| formula | symmetry | method | result |
|---|---|---|---|
| AlZn₂Zr₂ | P4/mbm | r²SCAN | average interband ε₂ between 800 and 2500 nm 30 |
| Ga₂InPd₈ | Immm | r²SCAN | Im ε_inter at ħω = 3 eV 9.6; Im ε_inter at ħω = 5 eV 4.9 |
| Au₂Ho₂In | P4/mbm | r²SCAN | mean Ho Bader volume 16.3 Å³; mean Au Bader volume 27.2 Å³; mean In Bader volume 27.3 Å³ |
| Ag₄F₄S | C2/m | r²SCAN | DOS at the Fermi level 0.44 per eV per atom |
| HgO₃Pb₃ | R3̄ | r²SCAN+rVV10 | Pb-site V_zz -44.7 ×10²¹ V/m²; η_Q(Pb) 0.43; O-site V_zz -4.12 ×10²¹ V/m²; η_Q(O) 0.55; O quadrupolar coupling magnitude 2.55 MHz; highest zero-field quadrupole resonance frequency of the O nuclei 0.727 MHz |
| Cl₆MgNaSc | P3̄1c | HSE06 | calculated VBM–CBM gap 5.54 eV |
| F₅Fr₄K | I4/m | r²SCAN | calculated VBM–CBM gap 5.33 eV |
| C₁₄H₃₄N₁₂O₁₂S₄ | P1̄ | r²SCAN+rVV10 | average electron effective mass 30.00 mₑ |
| BiKS₃Sn | P2₁/m | r²SCAN+rVV10 | occupation n_3p per K atom 6.0; mean energy of the filled potassium 3p states measured from the valence band edge -13.52 eV; occupation n_6s per Bi atom 2.0; mean energy of the filled bismuth 6s states measured from the valence band edge -9.78 eV; occupation n_6p per Bi atom 2.2; occupation n_5s per Sn atom 1.8 |
| Pd₅Rh | P4/mmm | r²SCAN | volume-normalized absorption cross section of a small nanosphere in water (400–700 nm) 13 μm²/μm³; volume-normalized absorption cross section of a small nanosphere in water (700–1350 nm) 2.7 μm²/μm³ |
| Cu₂GeRh | Fmmm | r²SCAN | average interband ε₂ between 800 and 2500 nm 29 |
| Ba₂GaZn | R3m | r²SCAN+rVV10 | Zn-site V_zz 7.86 ×10²¹ V/m²; η_Q(Zn) 0.00; Zn quadrupolar coupling magnitude 23.2 MHz; highest zero-field quadrupole resonance frequency of the Zn nuclei 6.95 MHz; Ga-site V_zz -0.29 ×10²¹ V/m²; η_Q(Ga) 0.00 |